Simulation summary

regular Si-N bond near the interface of Si3N4 on Si(001), 0.5 Å into the Si from interface 1, total charge 0, reaction: among the atoms of Si-N + HF, a step that breaks F-H and forms Si-F and N-H by r²SCAN+rVV10 (remark: one path at one site in one model; a more direct path may be much lower; not checked against measurements) -> apparent reaction barrier measured from the isolated neutral site and gaseous HF 0.32 eV
regular Si–O bond near the interface in a HfO2/SiO2/Si(110) stack, 1.0 Å into the amorphous SiO2 from interface 1, the upper (110) face of Si against SiO2, total charge 0, reaction: among the atoms of Si-O + HF, a step that breaks O-H and F-H and forms O-H, Si-F, O-Hf and Si-F by HSE06 (remark: one path at one site in one model; a more direct path may be much lower; an end point may not be fully relaxed; not checked against measurements) -> apparent reaction barrier measured from the isolated neutral site and gaseous HF 1.00 eV
normal Al-O bond close to the 4H-SiC(0001)/Al2O3 interface, 1.3 Å into the amorphous Al2O3 from interface 1, the Si face, (0001), of 4H-SiC against Al2O3, total charge 0, reaction: among the atoms of Al-O + HF, a step that breaks O-H and forms O-H by HISS (remark: one path at one site in one model; a more direct path may be much lower; not checked against measurements) -> apparent reaction barrier measured from the isolated neutral site and gaseous HF 0.35 eV
O vacancy close to the Ge(001)/GeO2 interface, 2.1 Å into the amorphous GeO2 from interface 1, total charge 0, reaction: Ge-Ge + HF → Ge-F + H-Ge by HISS (remark: one path at one site in one model; not checked against measurements) -> apparent reaction barrier measured from the isolated neutral site and gaseous HF 2.28 eV, final-state energy relative to the isolated neutral site and gas-phase HF 0.51 eV